atomic Ta adsorbed on Si-terminated TaSi2(10-12)
functional: RPBE//rev-vdW-DF2
remark: the same calculation in rev-vdW-DF2 missed its lab check
formation energy relative to Ta(s): 0.74 eV

Al(C2H5)Cp adsorbed on Al/Sc-terminated Al3Sc(111)
functional: RPBE//rev-vdW-DF2
remark: the same calculation in rev-vdW-DF2 missed its lab check; some starts fell apart, so it may be short-lived
formation energy referenced to solid Al and gas-phase CH4 and H2: 8.01 eV

nitrogen-on-oxygen substitutional defect in amorphous indium-gallium-zinc oxide (In:Ga:Zn molar ratio of 3:2:1), O position, pre-defect bond distances (Å): 1.87 (Ga), 2.04 (Zn), 2.09 (Zn), 2.10 (In), EC − EF = 0, ref. ½N2 and ½O2
functional: DFT-r2SCAN
remark: a learned potential made the glass; not checked against measurements, and a related check on crystals missed; a single hole may be bound too weakly; one site in one model
defect formation energy, q = 0: 4.95 eV

nitrogen-on-oxygen substitutional defect in amorphous indium-gallium-zinc oxide (In:Ga:Zn molar ratio of 1:1:2), where the host O had bonds of 1.88 Å to Ga and 2.02, 2.07 and 2.08 Å to Zn, Fermi level at the bottom of the conduction band, with respect to 1/2 N2 and 1/2 O2
functional: HSE06 (relaxed in HSE06)
remark: a learned potential made the glass; not checked against measurements, and a related check on crystals missed; one site in one model; may include the glass's own relaxation
defect formation energy, q = +1: 6.25 eV
defect formation energy, q = 0: 4.64 eV

fluorine interstitial in low-density a-InGaZnO4 with a density of 5.53 g cm⁻³, mean over 4 sites with 1 In + 1 Ga around the defect's anion, Fermi level at the conduction band minimum, against ½F2
functional: DFT-HSE06
remark: a learned potential made the glass; not checked against measurements
defect formation energy, q = -1: -3.25 eV

Rh(CO)4 adsorbate on Rh(111)
functional: RPBE//rev-vdW-DF2
remark: the same calculation in rev-vdW-DF2 missed its lab check; a ligand is bound by another atom than usual
formation energy taking Rh(s), CH4(g), H2O(g) and H2(g) as the reference states: 6.23 eV

W(OH) adsorbed on W(110)
functional: RPBE//rev-vdW-DF2
remark: the same calculation in rev-vdW-DF2 missed its lab check
formation energy referenced to solid W and gas-phase H2O and H2: -0.06 eV

Al(CH3CH(CH3)O)I adsorbed on Al-terminated γ-TiAl(110)
functional: r2SCAN+rVV10//rev-vdW-DF2
remark: the same calculation in rev-vdW-DF2 missed its lab check; the slab's lower magnetic state isn't used
formation energy with Al(s), CH4(g), H2O(g), HI(g) and H2(g) as reference species: -1.66 eV

Al(N(CH3)2)(iPr-amd) adsorbed on Al/Ni-terminated NiAl(110), iPr-amd: N,N'-diisopropylacetamidinate
functional: optB88-vdW//rev-vdW-DF2
remark: the same calculation in rev-vdW-DF2 missed its lab check
formation energy taking Al(s), CH4(g), NH3(g) and H2(g) as the reference states: 4.59 eV

IrF on CO-precovered Ir(211) (7.3 CO/nm²), surface cell area 1.09 nm²
functional: r2SCAN+rVV10//rev-vdW-DF2
remark: the same calculation in rev-vdW-DF2 missed its lab check on clean surfaces; the layer rearranges into a higher form than its reference, and a lower one may exist; the layer has a lower arrangement that the search missed
formation energy referenced to solid Ir and gas-phase HF and H2: 0.18 eV
adsorption energy relative to that on the clean surface (positive = destabilized): 0.53 eV

CH3CH adsorbed on Si-terminated hexagonal MoSi2(10-11)
functional: RPBE//rev-vdW-DF2
remark: the same calculation in rev-vdW-DF2 missed its lab check
formation energy referenced to gas-phase CH4 and H2: 1.55 eV

interstitial H near the a-SiO2/a-InGaZnO4 interface (model 2), z = 3.1 Å into a-InGaZnO4 (z = 0 at interface 1), nearest bonded atoms 1 O at q = +1 and 1 Zn at q = -1, εF = ε_VBM of a-InGaZnO4, μ set by molecular H2
functional: HISS
remark: one site in one model; not checked against measurements
formation energy (q = +1): -3.73 eV

missing O atom near the interface of SiO2 with 4H-SiC(11-20), 1.7 Å into the amorphous SiO2 from interface 2, at a site bonded to 2 Si, Fermi level at the VBM of 4H-SiC, against O2 molecules
functional: DFT-r2SCAN
remark: one site in one model; the carrier is trapped on other atoms nearby; the defect moves or rebonds away from this site; not checked against measurements
formation energy (q = -2): 11.96 eV

Cl interstitial in amorphous In-Zn-O (In:Zn = 1:1), at a site where it relaxes in charge state -1 to a chloride ion with one Cl–Zn bond of 2.56 Å and two Cl–In bonds of 2.62 and 2.80 Å, Fermi level at the CBM, relative to ½Cl2
functional: HISS
remark: a learned potential made the glass; not checked against measurements; one site in one model; includes a lasting rearrangement of the glass
defect formation energy, q = -1: -0.61 eV

cyclo[C(CH(CH3)2)CHCH2C(CH3)CHCH] adsorbed on Ru(0001)
functional: r2SCAN+rVV10//rev-vdW-DF2
remark: the same calculation in rev-vdW-DF2 missed its lab check
formation energy referenced to gas-phase CH4 and H2: 6.65 eV

oxygen vacancy (V_O) close to the interface between amorphous Al2O3 and amorphous SiO2, 4.4 Å into a-Al2O3 from interface 1, 3 Al neighbors, EF = E_VBM(a-Al2O3), O2 molecule reference
functional: DFT-HSE06
remark: one site in one model; not checked against measurements
formation energy (q = 0): 5.90 eV
formation energy (q = -1): 11.35 eV
formation energy (q = -2): 16.56 eV

CH3CH2CH adsorbed on Si-terminated HfSi(210) (axes b < c < a)
functional: optB88-vdW//rev-vdW-DF2
remark: the same calculation in rev-vdW-DF2 missed its lab check
formation energy referenced to gas-phase CH4 and H2: 1.52 eV

CH3NCH2CHN(CH2)CH3 adsorbed on Co/Si-terminated CoSi(100)
functional: rev-vdW-DF2
remark: this method missed its lab check
formation energy w.r.t. CH4(g) + NH3(g) + H2(g): 4.18 eV

MoF2 adsorbed on Si-terminated Mo3Si(110)
functional: optB88-vdW//rev-vdW-DF2
remark: the same calculation in rev-vdW-DF2 missed its lab check
formation energy referenced to solid Mo and gas-phase HF and H2: -1.34 eV

CH3C(O)2CHC(CH3)O adsorbed on Co(0001)
functional: RPBE//rev-vdW-DF2
remark: the same calculation in rev-vdW-DF2 missed its lab check
formation energy w.r.t. CH4(g) + H2O(g) + H2(g): 7.60 eV

interstitial H near the interface of HfO2/SiO2 on Si0.5Ge0.5(001) strained to Si, 0.3 Å into the Si0.5Ge0.5 from interface 1, the upper (001) face of Si0.5Ge0.5 against SiO2, bonded to 1 Ge + 1 Si at charge +1, bonded to 1 Si at charge -1, Fermi level at the VBM of Si0.5Ge0.5, against H2 molecules
functional: DFT-r2SCAN
remark: one site in one model; not checked against measurements
formation energy (q = +1): 1.08 eV
formation energy (q = -1): 1.28 eV

interstitial hydrogen near the interface of a HfO2/SiO2 stack on Si0.75Ge0.25(001) strained to the Si lattice, 1.6 Å into the amorphous SiO2 from interface 4, the lower (001) face of Si0.75Ge0.25 against SiO2, bonded to 1 O at charge +1, bonded to 1 Si at charge -1, Fermi level at the VBM of Si0.75Ge0.25, against H2 molecules
functional: DFT-HSE06
remark: one site in one model; probably a metastable form; the H stays a proton, with its electrons on the stack's own atoms; not checked against measurements
formation energy (q = 0): 1.73 eV

O vacancy close to the GaN(0001)/Al2O3 interface, GaN(0001)/a-Al2O3, Ga face, interface 1, 4.8 Å into a-Al2O3, site coordinated by 3 Al, Fermi energy at the GaN valence-band edge, vs. O2 molecules
functional: DFT-r2SCAN
remark: one site in one model; not converged with the cell's size; not checked against measurements
formation energy (q = +1): 5.23 eV

N dopant at the O site of amorphous In-Ga-O with cation ratio In:Ga = 3:1, fourfold oxygen site, In–O bonds of 2.13, 2.21, 2.31 and 2.64 Å before substitution, εF at the CBM, ½N2 and ½O2 as references
functional: DFT-r2SCAN
remark: a learned potential made the glass; not checked against measurements, and a related check on crystals missed; one site in one model
defect formation energy, q = +1: 5.24 eV
defect formation energy, q = -1: 4.64 eV

O_i defect in amorphous In-Ga-Zn oxide, cation ratio In:Ga:Zn = 2:1:1, at a site where it rests at charge 0 as a peroxide ion, with O bonded to In at 2.25 Å, In at 2.34 Å, and O bonded to In at 2.23 Å, In at 2.29 Å, In at 2.30 Å, Fermi level at the conduction band minimum, against ½O2
functional: HISS
remark: a learned potential made the glass; not checked against measurements, and a related check on crystals missed; one site in one model
defect formation energy, q = 0: 0.74 eV
defect formation energy, q = -2: -1.53 eV

CH3NH adsorbed on Al-terminated RuAl(100)
functional: r2SCAN+rVV10//rev-vdW-DF2
remark: the same calculation in rev-vdW-DF2 missed its lab check
formation energy w.r.t. CH4(g) + NH3(g) + H2(g): 0.02 eV

F on O's site in amorphous In-Ga-Zn oxide (In:Ga:Zn = 1:4:1), at an O site originally bonded to Ga at 1.81 Å, Ga at 1.93 Å, Ga at 1.94 Å, Fermi level at the conduction band minimum, against ½F2 and ½O2
functional: DD-PBE0
remark: a learned potential made the glass; not checked against measurements; one site in one model; the ion has left its site, so it's more like an interstitial near a neutral vacancy
defect formation energy, q = -1: 0.27 eV

CH2C(C)O adsorbate on Mo(110)
functional: rev-vdW-DF2
remark: this method missed its lab check
formation energy w.r.t. CH4(g) + H2O(g) + H2(g): 2.11 eV

interstitial O near the interface of HfO2/SiO2 on Si(001), 6.5 Å into the Si from interface 1, the upper (001) face of Si against SiO2, bonded to 2 Si at charge 0, Fermi level at the VBM of Si, against O2 molecules
functional: DFT-HSE06
remark: one site in one model; not converged with the cell's size; not checked against measurements
formation energy (q = 0): -2.75 eV

self-trapped holes (peroxide, charge state +2) in amorphous In-Ga-O (In:Ga = 1:1), on atoms within a few Å of an O site at the top of the valence band, originally bonded to In at 2.00 Å, In at 2.04 Å, Fermi level at the conduction band minimum, against the perfect film
functional: HSE06 (relaxed in HSE06)
remark: a learned potential made the glass; not checked against measurements, and a related check on crystals missed; one site in one model; includes a lasting rearrangement of the glass
defect formation energy, q = +2: 3.08 eV

hexagonal MoP (molybdenum monophosphide) in P-6m2, neutral P monovacancy (VP), chemical-potential range limited by precipitation of the pure elements or by vacancies forming spontaneously, without other compounds as competing phases
functional: DFT-r2SCAN
remark: not checked against measurements
formation energy in the Mo-rich limit: 1.79 eV
formation energy in the P-rich limit: 3.21 eV

nitrogen-on-oxygen substitutional defect in amorphous indium-gallium-zinc oxide (In:Ga:Zn molar ratio of 1:3:2), O site originally coordinated by Ga (1.87 Å) and two In (2.07, 2.07 Å), EF at the CBM, referenced to ½N2 and ½O2
functional: HISS
remark: a learned potential made the glass; not checked against measurements, and a related check on crystals missed; one site in one model
defect formation energy, q = +1: 7.40 eV
defect formation energy, q = -1: 3.96 eV